TASK run on trigonal rhenium tin sulfide (Re2SnS6) (P3m1, trigonal) finished: density of states within about 0.2 eV of the Fermi level = 0.394 states/eV per atom